Computed values

[rVV10] HfSeTe in P3m1, +3% biaxial strain in the (0001) plane: energy relative to the unstrained cell = 14.36 meV/atom, mean in-plane stress, positive in tension = 2.704 GPa